When HfZr3O8 in Pmm2 (ε_[001] = -1.2%, uniaxial) is calculated with PBEsol, the volume per atom is 10.9 Å³/atom.